Simulation summary

- missing O atom near the interface of amorphous ZrO$_2$ with amorphous Al$_2$O$_3$, 2.0 Å from interface 1 in a-ZrO$_2$, coordinated by 3 Zr: r2SCAN (remark: one site in one model; a metastable level in HSE06; the glass itself may hold the carrier; a nearby site is lower; a lower state of another sort isn't counted; the same calculation in HSE06 missed its lab check) E$_t$ − E$_v$ (+1/0), a-ZrO$_2$ 3.51 eV
- oxygen vacancy with incorporated fluorine near the interface between amorphous ZrO$_2$ and the amorphous SiO$_2$ beneath it, 0.3 Å deep in a-ZrO$_2$, measured from interface 1: TASK (remark: one site in one model; the glass itself may hold the carrier; the same calculation in HSE06 missed its lab check) E$_t$ − E$_v$ (+1/0), a-ZrO$_2$ 4.41 eV, E$_t$ − E$_v$ (0/-1), a-ZrO$_2$ 4.41 eV